DFT results

cubic In1 P1 (space group F-43m, #216), Fe_In substitutional defect at a 90° Shockley partial with In core, Burgers vector 1/6⟨112⟩, line along ⟨110⟩, glide plane (111), core structure: glide set, with the double-period reconstruction, one defect per 16.7 Å of line; HSE06 on r2SCAN geometries (remark: the same calculation in r2SCAN missed its lab check in Si; includes the potential of a charged line, which depends on the cell); dislocation binding energy for a Fermi level 0.82 eV above the valence band maximum, positive if attractive: 0.71 eV; dislocation binding energy for a Fermi level 1.35 eV above the valence band maximum, positive if attractive: -0.12 eV
cubic Cd1 Te1 (space group F-43m, #216), Na on Cd's site at the Cd core of the Frank partial of interstitial type, Burgers vector b = 1/3⟨111⟩, dislocation line ∥ ⟨110⟩, stacking fault plane (111), most stable core found, defect spacing along the line 18.5 Å; dielectric-dependent r2SCAN hybrid on r2SCAN geometries (remark: the same calculation in r2SCAN missed its lab check in Si; the core shifts or is rebuilt, so it depends on the defects' spacing; includes the potential of a charged line, which depends on the cell); dislocation binding energy (positive = attractive), E_F at 65% of the gap above the VBM, charge +1 at the core and -1 in the bulk: 1.04 eV
cubic Si (space group Fd-3m, #227), Ni_Si at the perfect screw dislocation, Burgers vector 1/2⟨110⟩, line along ⟨110⟩, core structure: glide set, reconstructed with a double period, one defect per 15.4 Å of line; HSE06 on r2SCAN geometries (remark: the same calculation in r2SCAN missed its lab check); dislocation binding energy for a Fermi level 0.22 eV above the valence band maximum, positive if attractive: 1.72 eV; dislocation binding energy for a Fermi level 0.95 eV above the valence band maximum, positive if attractive: 1.35 eV
hexagonal Ga1 N1 (space group P63mc, #186), Li replacing Ga at an edge-type threading dislocation with an a-type Burgers vector, Burgers vector 1/3⟨11-20⟩, line along [0001], glide plane (1-100), core structure: 8 ring, one defect per 10.4 Å of line; HSE06 on r2SCAN geometries (remark: the same calculation in r2SCAN missed its lab check in Si; the clean core has a lower form, which was corrected for); defect–dislocation interaction energy at defect charge q = -2, with attraction counted as positive: 1.54 eV; defect–dislocation interaction energy at defect charge q = 0, with attraction counted as positive: 2.66 eV; defect–dislocation interaction energy at defect charge q = -1, with attraction counted as positive: 1.84 eV
hexagonal C1 Si1 (space group P63mc, #186), interstitial B at the Si core of the vacancy-type Frank partial dislocation, 4H polytype, b = 1/4[0001], ξ along ⟨11-20⟩, faulted (0001) plane, lowest-energy core among those searched, 12.3 Å line length per defect; dielectric-dependent r2SCAN hybrid on r2SCAN geometries (remark: the same calculation in r2SCAN missed its lab check in Si; the clean core has a lower form, which was corrected for); defect–dislocation interaction energy at defect charge q = +1, with attraction counted as positive: 4.01 eV
Ge (space group Fd-3m), interstitial O at the 90° Shockley partial, Burgers vector 1/6⟨112⟩, line along ⟨110⟩, glide plane (111), core structure: glide set, with the single-period reconstruction, one defect per 16.1 Å of line; HSE06 on r2SCAN geometries (remark: the same calculation in r2SCAN missed its lab check in Si; an electronic state is unsure); dislocation binding energy for a Fermi level 0.04 eV above the valence band maximum, positive if attractive: 0.91 eV; dislocation binding energy for a Fermi level 0.61 eV above the valence band maximum, positive if attractive: 0.91 eV
BP (space group F-43m), N on P's site at the P core of the 30° Shockley partial, Burgers vector 1/6⟨112⟩, line along ⟨110⟩, glide plane (111), core structure: glide set, with its core atoms paired along the line, one defect per 12.8 Å of line; r2SCAN meta-GGA (remark: this method missed its lab check in Si; includes the potential of a charged line, which depends on the cell); E_b to the dislocation (E_b > 0 attractive), E_F at midgap, q_core = -1, q_bulk = 0: 1.12 eV
cubic Ga1 P1 (space group F-43m, #216), substitutional Zn on the Ga site at the P-core 30° Shockley partial, Burgers vector 1/6⟨112⟩, line along ⟨110⟩, glide plane (111), core structure: glide set, with its core atoms paired along the line, one defect per 15.4 Å of line; dielectric-dependent r2SCAN hybrid on r2SCAN geometries (remark: the same calculation in r2SCAN missed its lab check in Si; includes the potential of a charged line, which depends on the cell); defect–dislocation interaction energy at defect charge q = -1, with attraction counted as positive: 0.44 eV
cubic As1 Ga1 (space group F-43m, #216), Sb_As substitutional defect at a 90° Shockley partial with As core, Burgers vector 1/6⟨112⟩, line along ⟨110⟩, glide plane (111), core structure: glide set, with the double-period reconstruction, one defect per 16.0 Å of line; r2SCAN meta-GGA (remark: this method missed its lab check in Si); dislocation binding energy for a Fermi level 0.2 eV above the valence band maximum, positive if attractive: 0.35 eV; dislocation binding energy for a Fermi level 0.82 eV above the valence band maximum, positive if attractive: 0.72 eV
cubic S1 Zn1 (space group F-43m, #216), substitutional Cu on the Zn site at the S-core 30° Shockley partial, Burgers vector 1/6⟨112⟩, line along ⟨110⟩, glide plane (111), core structure: glide set, unreconstructed, one defect per 15.2 Å of line; HSE06 on r2SCAN geometries (remark: the same calculation in r2SCAN missed its lab check in Si; includes the potential of a charged line, which depends on the cell); dislocation binding energy for a Fermi level 1.42 eV above the valence band maximum, positive if attractive: 0.53 eV; dislocation binding energy for a Fermi level 3.14 eV above the valence band maximum, positive if attractive: -0.31 eV
cubic Al1 As1 (space group F-43m, #216), As_Al substitutional defect at a 90° Shockley partial with Al core, Burgers vector 1/6⟨112⟩, line along ⟨110⟩, glide plane (111), core structure: glide set, with the double-period reconstruction, one defect per 16.1 Å of line; r2SCAN meta-GGA (remark: this method missed its lab check in Si; includes the potential of a charged line, which depends on the cell); dislocation binding energy for a Fermi level 0.78 eV above the valence band maximum, positive if attractive: 2.14 eV; dislocation binding energy for a Fermi level 1.29 eV above the valence band maximum, positive if attractive: 1.54 eV
Pt (space group Fm-3m), Rh on Pt's site at the 1/2⟨110⟩ 60° dislocation, Burgers vector 1/2⟨110⟩, line along ⟨110⟩, glide plane (111), one defect per 8.3 Å of line; r2SCAN on PBEsol geometries (remark: this method missed its lab check in other metals; only the best place tried, as it's hardly bound or is repelled); dislocation binding energy E_b (E_b > 0 means attraction): 0.01 eV